First-principles data

Formula; Symmetry; Method; Electron effective mass m* [m_e]
K3Bi2CrSe6; No. 12; r2SCAN+rVV10; 2.70